Task: estimate the DFT (r2SCAN) result for Al–Sc co-doped polar o-phase ZrO2 (Pca2_1) with Al on 3.12% and Sc on 3.12% of cation sites, compensated by vacancies on 1.56% of O sites (σ = 0, single SQS configuration, Zr30AlScO63) (remark: not checked against measurements).
Answer: computed band-gap energy (counting any defect levels) 4.01 eV